First-principles data

formula	symmetry	system	method	remark	result
Cd3Hg2Zn3S8	P3m1	-	r2SCAN	-	calculated largest energy gap near the Fermi level 0.990 eV; calculated highest occupied to lowest unoccupied eigenvalue gap 0.990 eV
Hg2NBr	P63/mmc	S substituting for Br (11-fold site), 1 in 8	r2SCAN+D3(BJ)	doubtful	calculated largest energy gap near the Fermi level 0.377 eV
GaBSb2	R3m	-	rev-vdW-DF2	-	electronic density of states near the Fermi level (within about 0.4 eV) 0.100 states/eV per atom
LaGa	C2/c	Pb-on-Ga substitution (Pb_Ga), 1 in 14	PBEsol	-	electronic density of states near the Fermi level (within about 0.4 eV) 1.053 states/eV per atom
MgScGa(100) surface	Pnma	13.0 Å film	PET-OMat-S (machine-learned potential)	-	E_surf 1.2 J m-2
Sc4FeGa3(110) surface	P4/mmm	9.1 Å film	r2SCAN+rVV10	doubtful: it includes the strain energy of another functional's geometry	E_surf 1.5 J m-2
HfTaSi	I4/mmm	-	HSE06	-	electronic density of states near the Fermi level (within about 0.2 eV) 0.324 states/eV per atom
Ca2LaY	P4mm	-	PBEsol	without LO-TO splitting	highest Γ-point phonon frequency 163 cm^-1